Crystal, Space group, Case, Functional, Remark, Result
ordered Cs0.5K0.5NaTe, No. 99, "point defect As_{Te} (site 2 of 2), 1 of 8 replaced", HSE06 hybrid DFT, doubtful: it includes the strain energy of another functional's geometry, substitutional energy 2.9 eV
MnNi3Ga2, P-3m1, "(10-10) surface, 3.5 Å film", DFT (PBEsol), -, WF 4.6 eV
(010) CaLa2ZrO6 surface, No. 14, 9.0 Å thick layer, DFT-LDA, -, IP 5.6 eV
1T-PtSe2, P-3m1, "Bi substituting for Pt, 1 in 9", DFT-LDA, doubtful: it includes the strain energy of another functional's geometry, substitutional energy 1.3 eV
WMo2S5Te, No. 156, "point defect Mo_{W}⁰, 63-atom simulation cell, with respect to the elemental phases", rVV10, -, formation enthalpy -0.2 eV
(10-10) WMoC surface, No. 164, 10.5 Å thick layer, DFT-LDA, -, WF 4.1 eV
(100) WPt4Cu3 surface, No. 139, 9.7 Å thick layer, BEEF-vdW, -, WF 5.3 eV
ScHfCo2, P4/mmm, "(110) surface, 8.8 Å film", HSE06 hybrid DFT, -, WF 4.2 eV
Sn5Ge3Si4, Pm, -, HSE06 hybrid DFT, -, density of electronic states g(E) within roughly 0.4 eV on either side of the Fermi level 0.045 states/eV per atom
In2AlAs2Sb, No. 119, -, r²SCAN+SOC, -, calculated direct band gap 0.305 eV
NbGeTe4, No. 36, "two-dimensional crystal, number of layers: 1", r²SCAN+D3(BJ), -, density of electronic states g(E) within roughly 0.2 eV on either side of the Fermi level 0.430 states/eV per atom
ScPd2In2, P-3m1, "neutral In vacancy, 30-atom cell, from the pure elements", DFT (PBEsol), -, formation enthalpy 2.4 eV
Ba2Pd3AgIn4, No. 21, "point defect Pb_{In} (site 2 of 3), 1 of 12 replaced", r2SCAN meta-GGA, -, unit-cell parameter a 6.888 Å; b-axis lattice constant 6.967 Å; c-axis length 10.57 Å; ⟨d⟩ from the doped site to its 4 NNs 2.820 Å; change in average atomic volume 0.446 %
(010) ordered Cd0.8Hg0.2S0.8Se0.2 surface, No. 44, 8.3 Å thick layer, Stillinger-Weber (force field), -, specific surface energy 0.8 J/m2
tin monoarsenide, No. 160, "two-dimensional crystal, number of layers: 3", r²SCAN+D3(BJ), doubtful, IP 4.8 eV
VAl12, Im-3, "(001) surface, 3.8 Å film", r2SCAN meta-GGA, -, average distance from each atom to its closest neighbor 2.670 Å; separation of the film's two opposite outermost atomic planes 2.761 Å; shortest interatomic distance 2.660 Å
TiNbCo4Al2, No. 115, -, r2SCAN meta-GGA, -, unit-cell parameter a 3.541 Å; c-axis length 8.033 Å
BaPt2As, No. 70, -, r2SCAN meta-GGA, -, mean atomic volume 28 Å³ per atom
(110) Ti2V2Mn surface, No. 139, 8.5 Å thick layer, HISS, -, density of electronic states g(E) within roughly 0.2 eV on either side of the Fermi level 0.819 states/eV per atom
InGa2AlP4, Pmm2, "Cd substituting for In, 1 in 4", r2SCAN meta-GGA, -, calculated largest gap near EF 1.675 eV; calculated E_gap (HOMO-LUMO) 0.000 eV
SrMg2Pd, No. 63, "point defect Ca_{Sr}, 1 of 8 replaced", r2SCAN meta-GGA, -, ⟨d⟩ from the doped site to its 13 NNs 3.469 Å; change in average atomic volume -1.172 %
Zr2S3OI4, No. 1, -, r²SCAN+D3(BJ), -, calculated band gap 1.9 eV
Mg2Ga2S5, No. 164, "two-dimensional crystal, number of layers: 2", rVV10, -, hole effective mass (harmonic mean over directions) 0.584 m_e
ordered PbS0.6Se0.4, No. 12, -, DFT (PBEsol), doubtful, electron effective mass 0.13 m_e